r²SCAN+rVV10 gives FeSeS [Pbca] a D_calc of 6.32 g/cc, an energy above the convex hull of competing phases of 51 meV per atom and a cohesive energy per atom of 3.97 eV/atom.
DFT (r2SCAN) predicts that NaInO2 [R-3m] has an atomic volume of 12 Å³/atom.
r²SCANh gives Ga5Al5Sb8As2 [P2] a heat of formation of -0.3 eV/atom.
HSE06+D3 gives Li6YBi2Sb [R3m] a theoretical minimum direct band gap of 1.26 eV, a D_calc of 5.97 g/cc and an energy above the convex hull of competing phases of 3 meV per atom.